Simulation summary

formula; space group; system; theory; remark; result
hydroxylated MgO(111) substrate with 13.1 × 10¹⁴ bridging OH groups/cm²; -; intact adsorbed BCl3, coverage 1.09 per nm²; r2SCAN on r2SCAN+rVV10 geometries; a bond of the surface opens; change in the vacuum energy level from the adsorbate-free to the adsorbate-covered surface 2.86 eV
beta-Ga2O3; C2/m; Ag on Ga's site, charge -1, spin 1/2, on the Ga site with 6 O at a mean 2.00 Å, about C1 symmetry, nucleus: O with 3 Ga at 1.85 to 2.07 Å and 1 Ag at 2.14 Å, 2.14 Å from the atom with the most spin; r2SCAN on HSE06 geometries; -; "oxygen-17 quadrupole coupling constant (QCC) -2.03 MHz; atomic spin population (Voronoi partitioning) 0.135 electrons"